{"compound": "Hf5Se6Te4", "space_group": "P3m1", "system": "In substituting for Hf (site 5 of 5), 20% In", "method": "DFT (PBE)", "density of states within about 0.4 eV of the Fermi energy [states/eV per atom]": 0.256}
{"compound": "TaWAl10", "space_group": "P312", "method": "DFT (PBEsol)", "remark": "doubtful", "density of states within about 0.4 eV of the Fermi energy [states/eV per atom]": 0.283}
{"compound": "Pt2PdNiSi4", "space_group": "Pm", "system": "Cu substituting for Ni, 1 in 4", "method": "RPBE", "density of states within about 0.4 eV of the Fermi energy [states/eV per atom]": 0.294}
{"compound": "L12 NiPt3", "space_group": "Pm-3m", "system": "Zn substituting for Pt, 16.7% Zn", "method": "DFT (PBEsol)", "density of states within about 0.4 eV of the Fermi energy [states/eV per atom]": 1.070, "electron spin polarization in an energy window around E_F [%]": -23.37, "maximum local spin moment [Bohr magnetons]": 0.622}
{"compound": "TiSnS2Te2", "space_group": "P3m1", "system": "neutral Te vacancy (next to 3 Sn), 24-atom cell", "method": "PBE+D3(BJ)", "remark": "doubtful", "density of states within about 0.4 eV of the Fermi energy [states/eV per atom]": 0.473}
{"compound": "Ga2AlN2As", "space_group": "No. 156", "method": "PBE+SOC", "density of states within about 0.4 eV of the Fermi energy [states/eV per atom]": 0.169}
{"compound": "Ni4GeSi3", "space_group": "R3", "system": "Ag substituting for Ni (next to 1 Ge, 6 Ni and 6 Si), 1 in 16", "method": "DFT (PBE)", "density of states within about 0.4 eV of the Fermi energy [states/eV per atom]": 0.439}
{"compound": "Pt4GeSi", "space_group": "No. 12", "system": "neutral platinum-on-silicon antisite, 24 atoms/cell", "method": "vdW-DF-C09", "density of states within about 0.4 eV of the Fermi energy [states/eV per atom]": 0.382}